When an O atom (bonded to 3 Ga; 3.43 Å from the defect) at interstitial H (charge -1; as a hydroxyl; nearest metals Ga at 2.4 Å, Ga at 2.4 Å, Ga at 2.8 Å, Ga at 3.2 Å and Ga at 3.4 Å) in Ga2O3 (amorphous) is calculated with LAK on r2SCAN geometries (remark: such values missed their lab check; a learned potential made the glass; metals trap two of the electrons, and in HSE06 such forms are almost never as stable as charge +1; includes a lasting rearrangement of the glass), the ¹⁷O NMR quadrupolar coupling parameter C_Q is 5.30 MHz.
We ran transition-state theory on HSE06-D3(BJ)//r2SCAN+rVV10 on the reaction SiH2Cl2(g) → SiH2Cl* + Cl* (dissociative adsorption; SiH2Cl goes to the Ge atom and Cl to the Si atom) at two neighbouring rebonded atoms at a step's foot (bare Si and bare Ge) on Si(001)-(2×1) with SB steps having rebonded edges and H passivation away from the reaction site (periodic surface cell, 4.73 nm²) (remark: r2SCAN+rVV10 missed its lab check on barriers; a barrierless path may exist) and found that its decadic logarithm of the rate per available site in 1/s, from the gas phase over the barrier, at 1 Torr and 600 °C is 4.3, its decadic logarithm of the rate per available site in 1/s, from the gas phase over the barrier, at 1 Torr and 800 °C is 3.8 and its decadic logarithm of the rate per available site in 1/s, from the gas phase over the barrier, at 1 Torr and 1000 °C is 3.6.
When an In atom (bonded to 5 O; 3.28 Å from the defect) at an O vacancy (charge 0; the missing O was bonded to 1 In, 1 Ga and 1 Zn; nearest metals Ga at 1.5 Å, Zn at 1.7 Å, In at 2.3 Å, Zn at 3.0 Å and Zn at 3.2 Å) in underdense amorphous InGaZnO4 of density 5.24 g/cm³ is calculated with LAK on r2SCAN geometries (remark: such values missed their lab check, which had only other elements; a learned potential made the glass; the structure isn't a minimum in HSE06), the ¹¹⁵In quadrupolar coupling constant C_Q is -146 MHz.
We ran r2SCAN molecular dynamics on the recoil ejection of H from the surface of α-cristobalite SiO2(101) with 4.9 OCH3 per nm² (single trajectory, topmost H bonded to 1 surface C atom and given 4.96 eV of kinetic energy along the outward normal, 1.63 nm² supercell, T = 0 K) and found that its potential energy gained by the system at time 1.88 fs is 1.80 eV, its potential energy gained by the system at time 4.51 fs is 3.62 eV, its potential energy gained by the system at time 8.66 fs is 4.13 eV, its potential energy gained by the system at time 14.52 fs is 4.27 eV and its potential energy gained by the system at time 21.93 fs is 4.43 eV.
We ran BEEF-vdW on rescaled rev-vdW-DF2 geometries on As filling a single Rh vacancy 0.5 Å beneath the MnP-type RhSi(011) surface with Si termination (b < a < c setting, As relaxes off-site) (remark: the same calculation in rev-vdW-DF2 missed its lab check on pure metals; metastable, as the impurity lies lower away from the site; reference state: a whole plane shifted sideways, so it may depend on the slab's size) and found that its segregation energy relative to the equivalent site 3.3 Å below the surface (negative if this site is favored) is -1.43 eV.
We ran harmonic transition-state theory on optB88-vdW//rev-vdW-DF2 on CH3NH(ads) → CH3N(ads) + H(ads) on the Mo(110) surface (remark: the same calculation in rev-vdW-DF2 missed its lab check on barriers) and found that its log10 of the forward rate constant in s⁻¹ at 200 °C is 10.1, its log10 of the forward rate constant in s⁻¹ at 300 °C is 10.6, its log10 of the forward rate constant in s⁻¹ at 400 °C is 11.0 and its log10 of the backward rate constant in site⁻¹ s⁻¹ at 300 °C and unit coverages is 0.3.
When the Sc-for-Ga and O-for-N co-substitution pair at the (10-10) 180° domain wall of wurtzite-structure GaN (zigzag IDB* with a defect of charge +1 per 99 Å² of wall, located at (0.333, 0.667, 0) and (0.333, 0.667, -0.5) in non-polar parent coordinates) is calculated with PBEsol on r2SCAN+rVV10 geometries (remark: not checked against measurements; uncorrected for its images' field, which can attract the wall), the domain-wall binding energy of the defect (positive = bound) is -0.017 eV and the absolute value of the defect energy difference between the two domains is 0.290 eV.
We ran ωB97X-D3(BJ) on the WO2Cl2 + H2 → W(OH)2Cl2 addition transition state in the gas phase (singlet pathway) and found that its unsigned imaginary frequency ν_i is 2106 1/cm, its W–H distance for the extra bond between the two reactants is 2.42 Å, its Mayer bond order (MBO) of the additional W–H bond linking the reactants is 0.18 and its overall charge on the first reactant's atoms by Hirshfeld (stockholder) partitioning is -0.10 e.